Calculated properties

When BiNbO4 (space group P-1) (+1% biaxial strain in the (010) plane, other dimensions held) is calculated with r2SCAN, the strain energy Es is 1.462 meV per atom and the average of the two in-plane principal stresses (tension taken as positive) is 2.126 GPa. We ran MACE-MPA-0 (machine-learned potential) on TaW4Cr4 (space group I4/mmm) (-1% biaxial strain in the (001) plane) and found that its strain energy Es is 4.668 meV per atom and its average of the two in-plane principal stresses (tension taken as positive) is -5.231 GPa. When SnO2 (space group Fd-3m) (uniaxial strain ε = -2.4% along [110]) is calculated with rigid-ion Morse (force field), the strain energy Es is 4.386 meV per atom and the σ_uniaxial (tensile > 0) is -3.905 GPa. We ran r2SCAN on Al3BAs3Sb (space group Amm2) (-3% axial strain along [001] at fixed cross-section) and found that its strain energy Es is 8.136 meV per atom and its σ_uniaxial (tensile > 0) is -3.990 GPa. When In3GaAl3P7 (space group R3m) (biaxial ε∥ = +2%, (0001) plane) is calculated with MACE-MPA-0 (machine-learned potential), the strain energy Es is 9.238 meV per atom and the average of the two in-plane principal stresses (tension taken as positive) is 3.112 GPa. We ran PBEsol on GaBN2 (space group P-4m2) (uniaxial strain ε = +1% along [110]) and found that its strain energy Es is 0.778 meV per atom and its σ_uniaxial (tensile > 0) is 3.169 GPa. We ran MACE-MPA-0 (machine-learned potential) on Mn2CrGeS6 (space group R3) (uniaxial strain ε = +1.5% along [0001]) and found that its strain energy Es is 0.857 meV per atom and its σ_uniaxial (tensile > 0) is 1.048 GPa. When Ti5Pb3 (space group P63/mcm) (+2.4% uniaxial strain along [0001], other dimensions held) is calculated with PET-OMat-S (machine-learned potential), the strain energy Es is 5.852 meV per atom and the σ_uniaxial (tensile > 0) is 3.797 GPa. When Sn4SSe3 (space group C2/m) (-2.4% axial strain along [001] at fixed cross-section) is calculated with LDA, the strain energy Es is 4.883 meV per atom and the σ_uniaxial (tensile > 0) is -2.617 GPa. We ran PBEsol on Ba2TiSnO6 (space group P4/mmm) (uniaxial strain ε = +1.5% along [001]) and found that its strain energy Es is 2.101 meV per atom and its σ_uniaxial (tensile > 0) is 3.536 GPa. When CdI2-type SnSe2 (biaxial ε∥ = +1.5%, (10-10) plane) is calculated with rev-vdW-DF2, the strain energy Es is 2.354 meV per atom and the average of the two in-plane principal stresses (tension taken as positive) is 0.961 GPa. When Ca2HfTiO6 (space group I4/m) (uniaxial strain ε = +1.6% along [100]) is calculated with SevenNet-0 (machine-learned potential), the strain energy Es is 1.827 meV per atom and the σ_uniaxial (tensile > 0) is 2.985 GPa.